Simulation summary

We ran a collision-limit estimate on r²SCAN-D4//PBE0-D3(BJ) with Lindemann falloff on the gas-phase reaction Al(CH2CHCH2)Cl2 → AlCl2 + CH2CHCH2 (remark: not checked against measurements) and found that its log10 of the upper limit to the rate constant in s⁻¹ at 300 °C in 100 Pa of N₂ is -4.3.

When an isolated Mo atom on unsupported graphene with a tetravacancy centred on one C site, its three neighbours also missing is calculated with r²SCAN+rVV10 (remark: this method missed its lab check), the binding energy at the most stable site, relative to the free atom (positive = bound) is 4.92 eV, the adsorption energy at the most stable site relative to bulk Mo, negative if more stable than the bulk is 1.07 eV and the most favourable site energy, adatom on the perfect sheet taken as zero is -4.63 eV.

When the reaction AlCl2* → AlCl* + Cl* (decomposition of an adsorbed fragment; the group's Cl moves to a surface Si atom that is two bonds from its site, and its Al atom bonds to a surface Si atom that is three or more bonds from its site) at the two atoms of one dimer (Si-AlCl2 and Si-Cl) on (001)-(2×1) surface of Si, clean away from the reaction site (A = 2.36 nm² per surface cell) is calculated with r²SCAN+rVV10 (remark: the initial surface has a lower form; the surface rearranged as it relaxed), the ΔZPE of reaction is 0.02 eV.

We ran r²SCAN (VASP) on Mg on Ga's site at the extrinsic stacking fault on (111) in GaAs in F-43m (charge -1) and found that its Q_Bader(Mg), site nearest the fault plane is 1.5 e, its d_min(Mg–As) at the site closest to the fault plane is 2.539 Å, its off-center displacement of Mg at the site closest to the fault plane is 0.03 Å, its magnesium Bader net charge away from the fault (bulk-like site) is 1.5 e, its shortest Mg–As bond length far from the fault is 2.535 Å and its off-site shift Δr(Mg) at a site remote from the fault is 0.00 Å.

We ran ωB97M-V//r²SCAN+rVV10 on the reaction Ru(tmm)(CO)3 → Ru(tmm)(CO)2* + CO (Ru(tmm)(CO)3 = tricarbonyl(trimethylenemethane)ruthenium) at a full inhibitor layer of bis(dimethylamino)dimethylsilane (bound by SiMe2(NMe2)2 + H* → SiC4H12N* + C2H7N; 2.0 per nm²), less one molecule per cell, on β-Si₃N₄(0001) with mixed OH/NH termination (6.0 and 6.0 groups per nm², respectively) (A = 1.50 nm² per cell) (remark: not checked against measurements; the reference layer relaxed to a lower form; the slab has a lower form) and found that its energy of the transition state with respect to the separated reactants is 0.80 eV, its energy barrier with respect to the adsorbed state is 1.56 eV, its change in transition-state energy on inhibition, inhibited minus uninhibited, most favourable site on each surface is -0.24 eV, its reaction energy to the adsorbed products, relative to the separated reactants is 0.40 eV and its net reaction energy with reactants and products at infinite separation is 0.41 eV.

When the reaction AlF* → Al* + F* on Mo(321) is calculated with harmonic transition-state theory on optB88-vdW//rev-vdW-DF2 (remark: the same calculation in rev-vdW-DF2 missed its lab check on barriers), the lg(k_fwd/s⁻¹) at 200 °C is 7.5, the lg(k_fwd/s⁻¹) at 300 °C is 8.3, the lg(k_fwd/s⁻¹) at 400 °C is 8.9, the log10 of the reverse rate constant in s⁻¹ at 300 °C, per site at unit coverages is 7.4 and the log10 of the reaction probability per gas-surface collision at 300 °C is 0.0.

We ran harmonic transition-state theory on optB88-vdW//rev-vdW-DF2 on the surface reaction Ir(CO)₃_ads → Ir(CO)₂_ads + CO_ads over Ir(111) (remark: the same calculation in rev-vdW-DF2 missed its lab check on barriers) and found that its lg(k_fwd/s⁻¹) at 200 °C is 12.4, its lg(k_fwd/s⁻¹) at 300 °C is 12.5, its lg(k_fwd/s⁻¹) at 400 °C is 12.6 and its log10 of the reverse rate constant in s⁻¹ at 300 °C, per site at unit coverages is 9.4.

When thermal ALD of Rh on Rh(211) from Rh(acac)(CO)2, then N2H4 (doses: 10 Pa for 2 s then 100 Pa for 10 s, with 5 s purges, acac: acetylacetonate) is calculated with a mean-field microkinetic model on rev-vdW-DF2 (worse than guessing on published processes) (remark: this model missed its lab check; every site acts as a step edge in the model; the precursor already loosens a ligand as it lands; the model has no sink for the precursor's carbon, so any that stays limits growth; no growth of Rh, with solid C favoured; that may be false, as this functional puts deposition too far uphill), the net areal density of Rh atoms added per cycle at 100 °C is 0.15 atoms/nm².

When an isolated pair of neutral Fe and La atoms (lowest electronic state found, classical scattering by the repulsive part of the potential, Fe striking La at rest, by laboratory energy) is calculated with scalar-relativistic r²SCAN (remark: not checked against measurements), the nuclear contribution to the stopping cross section at 140 eV is 226 eV Å², the nuclear contribution to the stopping cross section at 421 eV is 453 eV Å², the nuclear contribution to the stopping cross section at 1402 eV is 865 eV Å² and the nuclear contribution to the stopping cross section at 4206 eV is 1380 eV Å².

We ran ωB97M-V//ωB97X-D3(BJ) on gaseous MoCl2(NCMe)2⁻ (anion of: bis(acetonitrile)dichloromolybdenum) (remark: a ground state's spin is unsure; the ion is at best metastable) and found that its spin degeneracy of the electronic ground state is 4.

We ran PBEsol + Boltzmann transport with a constant mean free path on Hf₃Te₂ in I4/mmm (after r2SCAN structural relaxation) (remark: the same calculation in r2SCAN missed its lab check; without dispersion, so weakly bound layers or chains may lie too far apart; so anisotropic that a polycrystal's value can lie far from the mean) and found that its ordinary Hall coefficient for B ∥ a and ωcτ ≪ 1 at 295 K (RH < 0 for electrons) is 5.72 ×10⁻¹⁰ m³/C, its ordinary Hall resistivity per unit field ρH/B at 295 K for weak B along c (negative for electron-like conduction) is -4.36 ×10⁻¹⁰ m³/C and its direction-averaged ordinary low-field Hall coefficient RH at 295 K (negative for electrons) is 2.36 ×10⁻¹⁰ m³/C.

When the Sn–O complex (Sn_Ga–Oᵢ) in monoclinic gallia (charge -1, on the O site with 3 Ga at 1.84 to 1.94 Å and the Ga site with 6 O at 1.94 to 2.07 Å, atom: Ga with 5 O at 1.86 to 1.96 Å, 2.0 Å from the defect) is calculated with r²SCAN ΔSCF (remark: such values missed their lab check, which had only other elements), the gallium 2p core-electron binding energy minus its value at the same site in the defect-free lattice is -0.68 eV, the Ga 2p binding energy minus its site-averaged value in the defect-free lattice is -0.64 eV, the initial-state term of ΔEB(Ga 2p) (defective minus perfect crystal, same site) is -0.66 eV and the core-hole screening component of the gallium 2p XPS chemical shift vs. the same crystallographic site in the defect-free crystal is -0.02 eV.

We ran RPBE on Li in Im-3m (remark: not checked against measurements) and found that its λe-ph is 0.417, its transport electron-phonon coupling constant λtr is 0.480 and its ω_log is 16.2 meV. In experiments on Li (phase not stated), the electron–phonon coupling constant is 0.4 (recommended thermodynamic lambda).

We ran B2GP-PLYP-D3(BJ)//ωB97X-D3(BJ) on the gas-phase dissociative electron attachment e⁻ + Ta(O)Me3 → TaMe3 + O⁻ (remark: not checked against measurements; a ground state's spin is unsure) and found that its 0 K thermochemical threshold energy is 7.46 eV.

We ran RPBE on rescaled rev-vdW-DF2 geometries on O in place of one Si atom 3.8 Å below the Co/Si-terminated CoSi2(110) surface (O relaxes off the site) (remark: the same calculation in rev-vdW-DF2 missed its lab check on pure metals) and found that its substitutional formation energy E_f (μ_O from gaseous H₂O minus H₂, μ_Si from bulk solid Si) is 3.07 eV.

When the aqueous cleavage of the Si-N bond of Si(OSiH3)2(OH)-NHSiH3 (a cluster model of silicon oxynitride) by HF (3 further explicit waters, etchant at 1 mol/L, an alternative to the lowest path found, associative path) is calculated with ωB97M-V/SMD//B3LYP-D4 (remark: this method missed its lab check; ωB97M-V's Si-N barriers are far below those from measured etch rates), the largest free energy barrier at 25 °C measured from the reactants or any preceding minimum is 56.3 kJ mol⁻¹.

When wurtzite-structure GaN containing 8.33 at.% zinc and 8.33 at.% germanium relative to total cations (fully relaxed, single Ga₄₀Zn₄Ge₄N₄₈ SQS) is calculated with PBEsol (remark: not checked against measurements), the kt^2 is 1.3 %.

When the reaction HfCp2Cl2 → C10H9Cl2Hf* + H* (by C-H scission; HfCp2Cl2 = dichlorobis(cyclopentadienyl)hafnium) on pristine Pt(111) (1.07 nm² supercell, gas pressure 10 Pa) is calculated with transition-state theory on rev-vdW-DF2//r²SCAN+rVV10 (remark: this method missed its lab check on sticking probabilities; a lower path may exist; a lower, reacted state exists; assumes that the H is carried off; its electronic state is in doubt; with estimated vibrations), the log10 of the site-normalized net reaction rate in s⁻¹ at 150 °C, with competing channels neglected is 4.1, the log10 of the site-normalized net reaction rate in s⁻¹ at 250 °C, with competing channels neglected is 4.1, the log10 of the site-normalized net reaction rate in s⁻¹ at 350 °C, with competing channels neglected is 3.9 and the log10 of the site-normalized net reaction rate in s⁻¹ at 450 °C, with competing channels neglected is 3.5.

We ran r²SCAN with HSE06 band edges on the H interstitial in α-aluminium oxide and found that its maximum stable charge state, q_max is 1 e and its lower end of the stable charge-state range is -1 e.

We ran HSE06 (partly with r²SCAN force constants) + T-matrix on the Ta interstitial in cubic boron arsenide in F4̄3m (charge state +1) (remark: not checked against measurements; from a small supercell, whose images affect the defect strongly) and found that its phonon frequency at the scattering resonance is 2.3 THz.

When the gas-phase dissociation C7F8⁺ → C7F7 (SMILES F[C](F)c1c(F)c(F)c(F)c(F)c1F) + F⁺ (parent molecule: octafluorotoluene) is calculated with ωB97M-V//ωB97X-D3(BJ) (remark: not checked against measurements), the energy of dissociation at 0 K is 12.76 eV.

When a single Cu adatom on Co(0001) with Mn in a quarter of its top layer is calculated with RPBE (remark: the same calculation in r2SCAN+rVV10 missed its lab check on metal adatoms; the added element's arrangement is assumed), the adatom adsorption energy E_ads (gas-phase atom as zero, negative if bound) is -2.767 eV.

When the reaction [C4H9S]* + MoO2Cl2 → Cl* + [C4H9S]MoO2Cl* at a full inhibitor layer of butanethiol (bound by BuSH → C4H9S* + ½ H2; 5.7 per nm²) on pristine Ru(0001) (A = 1.57 nm² per cell) is calculated with r²SCAN+rVV10 (remark: not checked against measurements), the reaction energy to the adsorbed products, relative to the separated reactants is -1.22 eV.

When V_O near the a-Al₂O₃/a-InGaZnO₄ interface (1.4 Å into the amorphous Al2O3 from interface 2, total charge 0, reaction: the O vacancy + H2 → 2 H on its cations) is calculated with HSE06 (remark: one path at one site in one model; not checked against measurements), the forward barrier height is 1.36 eV, the reverse energy barrier is 2.03 eV and the reaction energy (negative = exothermic) is -0.67 eV.

We ran r²SCAN + SOC on LaNi₂Sn₂ in P4/nmm (after r2SCAN structural relaxation) and found that its ρλ along the a axis at constant λ is 11.7 ×10⁻¹⁶ Ω m², its resistivity–mean free path product for transport along c, constant-λ approximation is 18.3 ×10⁻¹⁶ Ω m² and its ρ·λ (constant-MFP model, with ρ taken as 3/Tr σ) is 13.3 ×10⁻¹⁶ Ω m².

When the reaction O-H* + MoCl5 → O-MoCl4* + HCl at a full inhibitor layer of trimethoxy(propyl)silane (bound by Si(nPr)(OMe)3 + H* → SiC5H13O2* + CH4O; 2.8 per nm²), less one molecule per cell, on amorphous SiO₂ with 4.1×10¹⁴ OH/cm² (1.45 nm² supercell, gas pressure 10 Pa) is calculated with transition-state theory on r²SCAN+rVV10 (remark: not checked against measurements; one patch of a glass that a learned potential made; the slab has a lower form; with estimated vibrations), the lg(k_des/s⁻¹) for gaseous product desorption, T = 400 °C is 12.7 and the log10 of the reactive sticking coefficient at 400 °C is -4.2.

We ran r²SCAN on a substrate-free layer, 0.73 nm thick, parallel to the (110) plane of elemental silver in Fm3̄m (5 ML, T = 300 K, I ∥ [11̄0], atomic-sphere projection) and found that its fraction of the ballistic conductance carried by layer 1 from the top is 19.9 %, its fraction of the ballistic conductance carried by layer 2 from the top is 19.9 % and its fraction of the ballistic conductance carried by layer 3 from the top is 20.5 %.

We ran ωB97M(2) with measured sublimation enthalpies and rev-vdW-DF2's formation energy of the solid on the reaction Pt(MeCp)(CH3)3(g) + 2 SiH3Cl(g) → PtSi(s) + cyclo[C(CH2)CHCHCHCH](g) + SiCl2(g) + 3/2 C2H4(g) + 5 H2(g) (remark: the same calculation in ωB97M-V missed its lab check) and found that its heat of reaction at 298 K (ΔH) is 1.39 eV.

We ran HSE06 on r²SCAN+rVV10 geometries on the (010) 180° domain wall in orthorhombic Pca21 HfO₂ (with the tetragonal pattern reversed and the polar layers in register, which is locally Pbca, strained across the polar axis by -3% along a and 0% along b) (remark: not checked against measurements) and found that its computed bandgap (of a single domain, on the supercell's k-mesh) is 6.07 eV, its computed bandgap (with the walls, on the supercell's k-mesh) is 5.99 eV, its valence band maximum relative to that of a single domain is -0.02 eV and its CBO relative to a single domain is -0.10 eV.

We ran B3LYP-D4/C-PCM on the transition state in the aqueous cleavage of the Ge-H bond of GeH(GeH3)(OH)-H (a cluster model of germanium) by water (3 further explicit waters, in pure water, direct path with no adduct; at this point: Ge-O forms, Ge-H breaks and 3 H transfers) and found that its distance between the central Ge and the leaving H is 1.796 Å, its imaginary frequency magnitude is 777 cm-1, its d(Ge–O) of the forming bond is 1.868 Å and its attack angle relative to the bond to the leaving group is 84 °.

When the appearance of H⁺ from gaseous CF₃OCHF₂ under electron impact (co-products: CF₃OCF₂ + 2 e⁻) (parent molecule: difluoromethyl trifluoromethyl ether) is calculated with ωB97M-V//ωB97X-D3(BJ), the 0 K thermochemical threshold energy is 17.91 eV.

When the second transition state in the aqueous cleavage of the Si-C bond of Si(OH)2F-CH3 (a cluster model of a low-k organosilicate) by acid hydrolysis with H3O⁺ (3 further explicit waters, etchant at 1 mol/L, associative path; at this point: Si-C breaks and 2 H transfers) is calculated with B3LYP-D4/C-PCM, the distance between the central Si and the leaving C is 2.037 Å and the imaginary frequency magnitude is 1178 cm-1.